First-principles data

PBE0-D3(BJ) run on gaseous AgCl(CO) finished: interatomic distance between the central silver atom and the chlorine atom of the ligand = 2.255 Å, interatomic distance between the central silver atom and the carbon atom of the ligand = 1.989 Å, intrinsic atomic orbital charge on the central Ag = 0.61 e, Bader charge of the central Ag atom = 0.54 e
PBE0-D3(BJ) run on gaseous AgCl(PH3) finished: interatomic distance between the central silver atom and the chlorine atom of the ligand = 2.280 Å, interatomic distance between the central silver atom and the phosphorus atom of the ligand = 2.313 Å, intrinsic atomic orbital charge on the central Ag = 0.49 e, Bader charge of the central Ag atom = 0.37 e